crystal & symmetry & case & functional & remark & result \\
\hline
RuNiAl3 & I4mm & (110) surface, 6.5 Å film & DFT (PBE) & - & mean density of states in a window of roughly ±0.2 eV centred on E$_{F}$ 0.457 states/eV per atom \\
orthorhombic WMoSSe$_{3}$ & Pmn2$_{1}$ & 2D form, 2 layers & PBE+D3(BJ) & doubtful & EA 3.66 eV \\
monoclinic In$_{5}$NP$_{2}$As$_{2}$ & Cm & neutral In-on-As antisite defect (site 2 of 2), 30-atom cell, from the pure elements & PET-OMat-S+D3(BJ) (machine-learned potential) & - & energy of formation 1.82 eV \\
tetragonal TeSe(110) & P4/mmm & 17.2 Å film & WC & doubtful & mean density of states in a window of roughly ±0.2 eV centred on E$_{F}$ 0.601 states/eV per atom \\
Ga6Te3Se2S & - & sheet & HSE03 & doubtful & EA 4.22 eV \\
MoZrS4 & P-6m2 & As substituting for S (next to 3 Mo), 1 in 16 & PBE+D3(BJ) & - & a-axis length 3.360 Å; c-axis lattice parameter 11.78 Å; doped-site bond distance d$_{avg}$, averaged over the 3 nearest neighbours 2.586 Å; per-atom volume change ΔV/V$_{0}$ -0.706 % \\
La2WO6 & R-3 & (11-20) surface, 9.6 Å film & HSE06@PBE & - & EA 2.20 eV \\
L12 PdCu$_{3}$(111) & Pm$\bar{3}$m & 4.3 Å film & WC & doubtful: it includes the strain energy of another functional's geometry & surface formation energy 1.63 J/m^2 \\